First-principles data

Li8Pb3 (C2/m) by DFT (r2SCAN) -> lattice parameter a 8.222 Å, b-axis lattice constant 4.737 Å, c-axis length 11.02 Å